When Cu in an interstitial position (Cuᵢ) in sapphire (alumina) (overall spin moment 2 μB when the defect charge is +3, 1 μB when it is +2) is calculated with DFT-HSE06, the mass-weighted displacement ΔQ between charge states +3 and +2 is 1.31 amu^½ Å and the largest shift in atomic position between the relaxed +3 and +2 charge states is 0.15 Å.
When a Ba-for-Zr substitution (Ba_Zr) in monoclinic zirconia (overall spin moment 0 μB when the defect charge is 0, 1 μB when it is -1) is calculated with DFT-r2SCAN (remark: one charge is never the lowest (negative U)), the mass-weighted displacement ΔQ between charge states 0 and -1 is 4.70 amu^½ Å and the largest shift in atomic position between the relaxed 0 and -1 charge states is 0.52 Å.
When a P-for-Al substitution (P_Al) in wurtzite aluminum nitride (P6₃mc) (overall spin moment 0 μB when the defect charge is 0, 1 μB when it is -1) is calculated with DD-r2SCAN (remark: one charge is never the lowest (negative U)), the mass-weighted displacement ΔQ between charge states 0 and -1 is 3.28 amu^½ Å and the largest shift in atomic position between the relaxed 0 and -1 charge states is 0.49 Å.